Simulation summary

| Compound | Space group | System | Theory | Theoretical HOMO-LUMO gap [eV] |
|---|---|---|---|---|
| Ge13Si | #146 | Sn substituting for Ge (site 5 of 5), substitution level 1/52 | vdW-DF-cx | 0.090 |